reaction C$_2$H$_2$* → CHC* + H* on Ru/Si-terminated CsCl-type RuSi(110) precovered with 14.4 Si per nm², slab cell with a surface area of 0.97 nm² by harmonic transition-state theory on r2SCAN+rVV10//rev-vdW-DF2 (remark: the same calculation in rev-vdW-DF2 missed its lab check on clean surfaces' barriers; an adsorbed state may be short-lived; the surface itself rearranges; the barrier may be too high, as the path starts above the reactants' lowest state; the barrier may be too low, as DFT didn't follow the whole path) => log10 k$_b$ (s⁻¹ per site, unit coverages) at 300 °C 3.9
the reaction MoOCl4* → MoOCl3* + Cl* on Mo(110) precovered with 10.7 O per nm², 1.12 nm² cell by harmonic transition-state theory on r2SCAN+rVV10//rev-vdW-DF2 (remark: the same calculation in rev-vdW-DF2 missed its lab check on clean surfaces' barriers; the layer rearranges into a higher form than its reference, and a lower one may exist; an adsorbed state may be short-lived; it may split as it lands; a ligand has nearly left the adsorbed molecule; the layer has a lower arrangement that the search missed; the barrier may be far too high, as the path may not begin at the reactant's lowest pose; a lower path, on which other bonds change too, may exist) => log10 k$_b$ (s⁻¹ per site, unit coverages) at 300 °C -7.0
surface reaction Al(C$_2$H$_5$)$_2$* + ZrF$_4$* → Al(C$_2$H$_5$)$_2$F* + ZrF$_3$* on an Al-terminated (110) slab of D0_23 ZrAl$_3$ by harmonic transition-state theory on rev-vdW-DF2 (remark: this method missed its lab check on barriers; a reactant or product has no intact minimum) => log10 k$_b$ (s⁻¹ per site, unit coverages) at 300 °C 10.4
surface reaction Si$_3$H$_8$* → SiH$_3$SiHSiH$_3$* + H* on silicon-terminated CoSi$_2$(111) precovered with 3.6 CO/nm², slab cell with a surface area of 1.12 nm² by harmonic transition-state theory on RPBE//rev-vdW-DF2 (remark: an adsorbed state may be short-lived) => log10 k$_b$ (s⁻¹ per site, unit coverages) at 300 °C 5.0
SiH$_4$* → SiH$_3$* + H* step on Ni/Si-terminated NiSi(111) carrying 1.9 preadsorbed N,N'-dimethylacetamidinate (Me-amd) ligands per nm², 1.54 nm² cell, Me-amd: N,N'-dimethylacetamidinate by harmonic transition-state theory on RPBE//rev-vdW-DF2 (remark: the layer rearranges into a higher form than its reference, and a lower one may exist; the search may have missed a lower arrangement of the layer) => log10 k$_b$ (s⁻¹ per site, unit coverages) at 300 °C -4.1
SiH$_2$Cl$_2$* → SiHCl$_2$* + H* on tetragonal WSi$_2$(112), Si-terminated, 4.8 CH$_3$ nm⁻² precoverage, slab cell with a surface area of 1.24 nm² by harmonic transition-state theory on optB88-vdW//rev-vdW-DF2 (remark: the same calculation in rev-vdW-DF2 missed its lab check on clean surfaces' barriers; the surface itself rearranges; the layer rearranges into a higher form than its reference, and a lower one may exist; the saddle is mainly another motion than the bond's breaking) => log10 k$_b$ (s⁻¹ per site, unit coverages) at 300 °C 1.8
surface reaction RuCl2(CO)3(ads) + AlH3(ads) → RuCl(CO)3(ads) + AlH3Cl(ads) on Ru(0001) by harmonic transition-state theory on rev-vdW-DF2 (remark: this method missed its lab check on barriers; a ligand is bound by another atom than usual; the saddle has no imaginary mode on a rigid slab; the saddle is mainly another motion than the bond's breaking) => log10 k$_b$ (s⁻¹ per site, unit coverages) at 300 °C -0.1
the reaction RhO(MeCp)* → Rh(MeCp)* + O* on Rh(100) by harmonic transition-state theory on RPBE//rev-vdW-DF2 (remark: a ligand is bound by another atom than usual; an adsorbate's ring lies on the surface, and has nearly left its metal) => log10 k$_b$ (s⁻¹ per site, unit coverages) at 300 °C 8.2
reaction Mo(cyclo[CCHCHCHCH])(Cp)* → Mo(Cp)* + cyclo[CCHCHCHCH]* on Mo/Si-terminated tetragonal MoSi2(110) by harmonic transition-state theory on rev-vdW-DF2 (remark: this method missed its lab check on barriers; the saddle has no imaginary mode on a rigid slab) => log10 k$_b$ (s⁻¹ per site, unit coverages) at 300 °C 8.6
BHF$_2$* dissociation to BF$_2$* + H* at the (100) surface of iridium by harmonic transition-state theory on RPBE//rev-vdW-DF2 (remark: no saddle, as the path falls straight to the products; a reactant or product has no intact minimum) => log10 k$_b$ (s⁻¹ per site, unit coverages) at 300 °C 4.3
the reaction Si3H8* → SiH3SiH2* + SiH3* on Co/Si-terminated CoSi(100) precovered with 0.6 iPr-dad per nm², 1.56 nm² cell, iPr-dad: 1,4-diisopropyl-1,4-diazabutadiene by harmonic transition-state theory on RPBE//rev-vdW-DF2 => log10 k$_b$ (s⁻¹ per site, unit coverages) at 300 °C 4.6, decadic logarithm of the reactive sticking coefficient at 300 °C in the absence of blocking by the layer 0.0
the reaction Pt(CH3)2(CO)2* → Pt(CH2)(CH3)(CO)2* + H* on Pt(111) by harmonic transition-state theory on RPBE//rev-vdW-DF2 (remark: a bond is so stretched that an adsorbate may be little more than its pieces; a ligand is bound by another atom than usual) => log10 k$_b$ (s⁻¹ per site, unit coverages) at 300 °C 2.5
surface reaction SiH$_3$CH$_3$* → SiH$_2$CH$_3$* + H* over IrSi(011), Si-terminated, axes b < a < c, with a preadsorbed Si density of 7.6 per nm², slab cell with a surface area of 1.57 nm² by harmonic transition-state theory on RPBE//rev-vdW-DF2 => log10 k$_b$ (s⁻¹ per site, unit coverages) at 300 °C 2.3, common logarithm of the reaction probability per molecule striking the surface from the gas at 300 °C -8.2
reaction AlH(CH3)2* → AlH(CH3)* + CH3* on Al/Ni-terminated NiAl(110) precovered with 3.0 (EtCp) per nm², slab cell with a surface area of 1.64 nm² by harmonic transition-state theory on optB88-vdW//rev-vdW-DF2 (remark: the same calculation in rev-vdW-DF2 missed its lab check on clean surfaces' barriers; an adsorbed state may be short-lived; the saddle has no imaginary mode on a rigid slab) => log10 k$_b$ (s⁻¹ per site, unit coverages) at 300 °C 11.7
reaction SiH3CH3* → CH3* + SiH3* on Si-terminated PtSi(011) (axes b < a < c) precovered with 5.1 F per nm², slab cell with a surface area of 1.58 nm² by harmonic transition-state theory on r2SCAN+rVV10//rev-vdW-DF2 (remark: the same calculation in rev-vdW-DF2 missed its lab check on clean surfaces' barriers; the surface itself rearranges; the layer rearranges into a higher form than its reference, and a lower one may exist) => log10 k$_b$ (s⁻¹ per site, unit coverages) at 300 °C -6.6
SiH$_2$Cl$_2$(ads) → SiH$_2$Cl(ads) + Cl(ads) on Mo$_3$Si(110) (Si termination, Br precoverage 7.4 nm⁻²), slab cell with a surface area of 1.35 nm² by harmonic transition-state theory on RPBE//rev-vdW-DF2 => log10 k$_b$ (s⁻¹ per site, unit coverages) at 300 °C 4.9, decadic logarithm of the reactive sticking coefficient at 300 °C in the absence of blocking by the layer -36.3
CH$_2$C* dissociating to CHC* + H* on Al/Cu-terminated θ-CuAl$_2$(101) by harmonic transition-state theory on optB88-vdW//rev-vdW-DF2 (remark: the same calculation in rev-vdW-DF2 missed its lab check on barriers) => log10 k$_b$ (s⁻¹ per site, unit coverages) at 300 °C 6.3
the reaction Al(CH3)2Cl* + RuF5* → Al(CH3)2ClF* + RuF4* on Al/Ru-terminated RuAl(110) by harmonic transition-state theory on optB88-vdW//rev-vdW-DF2 (remark: the same calculation in rev-vdW-DF2 missed its lab check on barriers; an adsorbate has partly split; the path may rise further; only an estimate, as no saddle converged; further bonds break past the saddle) => log10 k$_b$ (s⁻¹ per site, unit coverages) at 300 °C -1.1
reaction Si$_2$H$_6$* → SiH$_3$SiH$_2$* + H* on Ni-terminated δ-Ni$_2$Si(100) (axes b < a < c) precovered with 5.7 Cl per nm², slab cell with a surface area of 1.05 nm² by harmonic transition-state theory on r2SCAN+rVV10//rev-vdW-DF2 (remark: the same calculation in rev-vdW-DF2 missed its lab check on clean surfaces' barriers; the layer rearranges into a higher form than its reference, and a lower one may exist; an adsorbate has partly split; the barrier may be too high, as the path starts above the reactants' lowest state; the saddle has no imaginary mode on a rigid slab) => log10 k$_b$ (s⁻¹ per site, unit coverages) at 300 °C 3.6
reaction Al(CH3)2(Cp)* → Al(CH3)(Cp)* + CH3* on Al-terminated Ni2Al3(10-11) by harmonic transition-state theory on r2SCAN+rVV10//rev-vdW-DF2 (remark: the same calculation in rev-vdW-DF2 missed its lab check on barriers) => log10 k$_b$ (s⁻¹ per site, unit coverages) at 300 °C 7.0, common logarithm of the reaction probability per molecule striking the surface from the gas at 300 °C 0.0